Calculated properties

crystal, system, method, remark, total electron-impact ionization cross section at 50 eV [Å²], total electron-impact ionization cross section at 70 eV [Å²], total electron-impact ionization cross section at 100 eV [Å²], total electron-impact ionization cross section at 200 eV [Å²], total electron-impact ionization cross section at 500 eV [Å²], total electron-impact ionization cross section at 1000 eV [Å²]
gaseous SiH2(NH2), name: amidodihydridosilicon, binary-encounter-Bethe (BEB) theory on G0W0 levels//ωB97X-D3(BJ), not checked against measurements, 7.12, 7.26, 6.85, 5.21, 2.95, 1.77
gaseous Mo(PH3), name: (phosphine)molybdenum, binary-encounter-Bethe (BEB) theory on G0W0 levels//ωB97X-D3(BJ), "not checked against measurements; a species has a lower, rearranged form", 13.2, 13.0, 12.0, 8.97, 5.05, 3.01
gaseous RhCp(CO)(PH3), name: carbonyl(cyclopentadienyl)(phosphine)rhodium, binary-encounter-Bethe (BEB) theory on G0W0 levels//ωB97X-D3(BJ), not checked against measurements, 26.2, 27.5, 26.6, 21.2, 12.5, 7.57
gaseous Rh(C5Me5), name: (pentamethylcyclopentadienyl)rhodium, binary-encounter-Bethe (BEB) theory on G0W0 levels//ωB97X-D3(BJ), not checked against measurements, 35.8, 37.1, 35.7, 28.0, 16.3, 9.86
gaseous InMe(dmp), name: (3-dimethylaminopropyl)(methyl)indium, binary-encounter-Bethe (BEB) theory on G0W0 levels//ωB97X-D3(BJ), not checked against measurements, 24.5, 25.7, 24.9, 19.7, 11.6, 7.08
gaseous CrCp(NH2), name: amido(cyclopentadienyl)chromium, binary-encounter-Bethe (BEB) theory on Hartree-Fock orbitals with an ωB97M-V threshold, not checked against measurements, 15.7, 16.7, 16.4, 13.3, 7.99, 4.90
gaseous Ir(C2H4)(CO), name: carbonyl(ethylene)iridium, binary-encounter-Bethe (BEB) theory on G0W0 levels//ωB97X-D3(BJ), not checked against measurements, 15.9, 16.6, 16.1, 12.9, 7.63, 4.64
gaseous Ni(CO)2(NH3), name: amminedicarbonylnickel, binary-encounter-Bethe (BEB) theory on G0W0 levels//ωB97X-D3(BJ), not checked against measurements, 12.8, 14.2, 14.6, 13.0, 8.57, 5.48